{"formula": "a 2-atom Ir cluster on bare α-MoO3(010)", "case": "unreacted with the surface", "xc": "rev-vdW-DF2", "remark": "the same calculation in r2SCAN+rVV10 missed its lab check; an atom lies within the surface", "energy of the heaped or upright form less the flat-lying form [eV]": 1.80}